Computed values

| Formula | Symmetry | Functional | Largest spin moment within a sphere [μB] |
|---|---|---|---|
| Hf2Ti3Sb2 (hafnium titanium antimonide) | #12 | DFT (r2SCAN) | 0.89 |